Task: estimate the r2SCAN result for TiNb4MoSn2 [R3m].
Answer: largest atomic moment 0.43 μB, magnetisation 0.08 T, size of the spin polarisation at Fermi level 23 % and lead of parallel spins over the best other order 5 meV per magnetic atom

Task: estimate the r2SCAN result for ZrCd [P4/mmm, No. 123] (remark: the magnetic order is undecided).
Answer: largest atomic moment 0.49 μB, magnetisation 0.00 T, size of the spin polarisation at Fermi level 0.00 % and lead of parallel spins over the best other order -3.5 meV per magnetic atom

Q: What does r2SCAN give for ThMnB₄ [Pbam, No. 55]?
A: The largest atomic moment is 2.65 μB, the magnetisation is 0.00 T, the size of the spin polarisation at Fermi level is 0.00 % and the lead of parallel spins over the best other order is -25 meV per magnetic atom.

Q: What does r2SCAN give for Ta₂O₃F₃ [Pmmm, No. 47] (remark: the magnetic order is undecided)?
A: The largest atomic moment is 0.05 μB, the magnetisation is 0.02 T, the size of the spin polarisation at Fermi level is 2 % and the lead of parallel spins over the best other order is 0.4 meV per magnetic atom.

Task: estimate the r²SCAN+U result for monazite-type CeVO₄ (remark: the magnetic order is undecided).
Answer: largest atomic moment 0.93 μB, magnetisation 0.14 T and lead of parallel spins over the best other order 0.0 meV per magnetic atom

Q: What does r2SCAN give for Mg₂Ni [Cmcm, No. 63] (remark: the magnetic order is undecided)?
A: The largest atomic moment is 0.30 μB, the magnetisation is 0.06 T, the size of the spin polarisation at Fermi level is 5 % and the lead of parallel spins over the best other order is 0.5 meV per magnetic atom.

Task: estimate the r²SCAN+rVV10 result for ZrCoBe [P6₃/mmc, No. 194].
Answer: largest atomic moment 0.69 μB, magnetisation 0.00 T, size of the spin polarisation at Fermi level 0.00 % and lead of parallel spins over the best other order -10 meV per magnetic atom

Q: What does r2SCAN give for GdB₃O₆ [Cc, No. 9]?
A: The largest atomic moment is 6.86 μB, the magnetisation is 0.00 T and the lead of parallel spins over the best other order is -1.4 meV per magnetic atom.